Calculated properties

* Pt4Zn2CdAl (space group Amm2): r²SCAN formation energy per atom -0.6 eV/atom
* Fe3CoNi12 (space group Amm2): PBEsol formation energy per atom -0.1 eV/atom
* monoclinic AuFe<sub>2</sub>Pd<sub>8</sub> (space group C2/m): HSE06 (remark: doubtful: it includes the strain energy of another functional's geometry) formation energy per atom -0.3 eV/atom
* hexagonal NScSnTi (space group P6<sub>3</sub>mc): r2SCAN+SOC (remark: doubtful: it includes the strain energy of another functional's geometry) formation energy per atom -1.3 eV/atom